Computed values

## Ca1 Cu8 Mg3 (R3m)
r2SCAN results
enthalpy of formation: -0.1 eV/atom

## As1 C1 Hf3 (Cmcm)
r2SCAN results
CIE 1976 lightness: 75
a*: 1
b* coordinate in CIELAB colour space: 6
C*_ab: 6

## rock-salt europium telluride
r2SCAN+rVV10 results
d ln M/d ln V: 0.00
bulk modulus: 37.5 GPa
observed: bulk modulus = 35.7 GPa (77.6 K)

## Cr1 Fe2 Ni5 (I4/mmm)
r2SCAN results
d ln M/d ln V: 0.73
bulk modulus: 191 GPa

## Ge4 Ni2 Y3 (C2/m)
r2SCAN results
real permittivity ε′ at 633 nm: 2.3
imaginary relative permittivity (2nk) at 633 nm: 15

## SrAg5Sn2 (Immm)
r2SCAN results
⟨q_Bader⟩(Sr): 1.43 e
⟨q_Bader⟩(Ag): -0.27 e
⟨q_Bader⟩(Sn): -0.04 e

## Cl3 F3 Mn2 Na2 (R32)
r2SCAN+U shifted to the HSE06 gap results
direct absorption onset at α = 1 μm⁻¹: 5.85 eV
theoretical offset of the absorption onset above the band gap: 0.65 eV
direct absorption onset at α = 10 μm⁻¹: 5.97 eV
direct-transition absorption coefficient α(589 nm): 0.00 per μm
ideal solar cell efficiency for a 0.5 μm thick absorber with direct absorption only: 0.0 %

## SrCr(PO4)2 (P-1)
r2SCAN+U results
⟨q_Bader⟩(Sr): 1.71 e
⟨q_Bader⟩(Cr): 2.09 e
⟨q_Bader⟩(P): 3.86 e
⟨q_Bader⟩(O): -1.44 e